Computed values

crystal & symmetry & system & method & remark & result & observed \\
\hline
Cu$_{8}$Ti$_{15}$SbO$_{40}$ & P1 & - & r2SCAN & - & B$_{0}$ 167 GPa & - \\
Sc5O6 & C2/m & (131) surface & r²SCAN+rVV10 & - & workfunction 2.51 eV & - \\
fluorite-type SrCl$_{2}$ & Fm-3m & - & r²SCAN+rVV10 & - & formation energy per atom -2.92 eV per atom & formation enthalpy -197.8 kcal/mol, or -2.859 eV/atom \\
FeIr$_{5}$ (111) & Cmmm & - & r2SCAN & - & workfunction 4.92 eV & - \\
Mg$_{2}$Fe$_{2}$Ge$_{2}$N & C2/m & spin-restricted & r2SCAN & - & crystal density 5.35 g cm⁻³; cohesive energy 3.69 eV per atom; total DOS at the Fermi energy 0.42 per eV per atom & - \\
V$_{5}$P$_{3}$N (10-11) & P6$_{3}$/mcm & - & r2SCAN & - & surface formation energy 1.49 J/m² & - \\
La$_{4}$Bi$_{2}$O$_{9}$ & P1 & - & r2SCAN & - & formation energy per atom -2.82 eV per atom & - \\
AgIn$_{2}$AsS$_{2}$ (001) & I-4m2 & - & r2SCAN & - & surface formation energy 0.26 J/m² & - \\
Bi$_{16}$HfSn$_{15}$O$_{56}$ & R-3 & - & HSE06 & - & calculated E$_{g}$ 3.77 eV & - \\
NH$_{4}$PbBr$_{3}$ & Pnma & - & r²SCAN+rVV10 & - & formation energy per atom -0.74 eV per atom & - \\
I₂PbTb₂ & P3̄m1 & - & HSE06 & 4f levels left out & calculated E$_{g}$ 0.24 eV & - \\
Ti$_{5}$Si & R32 & - & LDA & - & total magnetic moment per atom 0.00 μ_B/atom & - \\
Y$_{7}$V$_{8}$WO$_{32}$ & I-4 & - & r²SCANh & the magnetic order is undecided & total magnetic moment per atom 0.06 μ_B/atom & - \\
YIrSi (001) & Pnma & - & LDA & - & workfunction 3.00 eV & - \\
Y2InAl2 & P4/mbm & - & r²SCAN+rVV10 & - & shear modulus μ 48 GPa; Young modulus 117 GPa & - \\
Zr$_{2}$PS & R3m & - & r2SCAN & - & average volume per atom 18.4 A^3/atom & - \\
alpha-Mg$_{2}$V$_{2}$O$_{7}$ & P2$_{1}$/c & neutral vanadium-site vacancy & r2SCAN & - & net magnetic moment of the vacancy supercell relative to the pristine supercell 1 μ_B & - \\
Ga$_{3}$GeCN$_{3}$ & Pm & - & HSE06 & - & total magnetic moment per atom 0.00 μ_B/atom & - \\
SrAu$_{4}$Cd$_{2}$ (110) & I4/mmm & - & r2SCAN & - & surface formation energy 0.76 J/m² & - \\
Hg$_{7}$Cd$_{24}$NbTe$_{32}$ & Cm & - & r²SCAN+rVV10 & the magnetic order is undecided & highest magnetic moment on any atom 1.76 μ_B; saturation magnetisation μ_0M_s 0.02 T; Fermi-level spin polarization magnitude 75 %; FM stabilisation energy against the most favourable competing order -1 meV per magnetic atom & - \\
Sm$_{2}$InTe (010) & Cmcm & - & r²SCAN+rVV10 & - & surface formation energy 0.56 J/m² & - \\
Sr$_{3}$PbNiO$_{6}$ (10-11) & R-3c & - & r2SCAN & may be polar & surface formation energy 1.04 J/m² & - \\
InAlO$_{3}$ & P6$_{3}$/mmc & - & DD-RSH-CAM with spin-orbit coupling & - & offset of the lowest direct gap above the band gap calculated with DD-RSH-CAM 0.33 eV & - \\
ordered Mg$_{0.5}$Zn$_{0.5}$SnAs$_{2}$ & I-4 & Li substitutional on Zn & a hydrogen-like model (on r²SCAN+rVV10's band mass) & a hydrogen-like estimate & acceptor ionisation energy (E$_{A}$ − E$_{V}$) 0.02 eV; energy separation between the deepest defect level and the nearest band edge 0.02 eV & - \\